[r2SCAN+SOC] LaOs2GaCuC (P4mm) (remark: doubtful: it includes the strain energy of another functional's geometry): mixing energy relative to LaOs2Ga2C and LaOs2Cu2C in the P4/mmm structure = -74.17 meV atom⁻¹